First-principles data

Task: estimate the r2SCAN+rVV10 result for the band of the antisymmetric C-H stretch of CH3 bonded to C (2 modes per cell) at the reacting site after the step Si-H* + Si(nPr)Cl3 → Si-Si(nPr)Cl2* + HCl on H-saturated Si(100)-2×1 (two H per dimer, one on each Si) (cell area 1.2 nm²) (remark: the product may have lower forms).
Answer: harmonic wavenumber (intensity-weighted mean) 3089 cm-1, anharmonic wavenumber (Morse estimate) 2960 cm-1 and harmonic wavenumber with D in place of H 2288 cm-1